Computed values

- non-crystalline HfO$_{2}$ with 6.7 surface OH groups per square nanometer, inhibitor layer of 1-octanethiol (bound by OctSH + OH* → C8H17S* + H2O), 1.19 nm² cell: optB88-vdW//r2SCAN+rVV10 (remark: r2SCAN+rVV10 missed its lab check on layers' densities and losses; one patch of a glass that a learned potential made; the full layer is unfavourable at 200 °C and 100 Pa) saturation coverage (until sites run out or further molecules gain over 0.7 eV less than the first) 4.2 molecules per nm²
- clean TiN(100) surface, inhibitor layer of (dimethylamino)dimethyl(octyl)silane (bound by SiMe2(nOct)(NMe2) → SiC12H28N* + ½ H2), 1.78 nm² cell: rev-vdW-DF2//r2SCAN+rVV10 (remark: r2SCAN+rVV10 missed its lab check on layers' densities and losses; this layer may not form) saturation coverage (until sites run out or further molecules gain over 0.5 eV less than the first) 1.1 molecules per nm²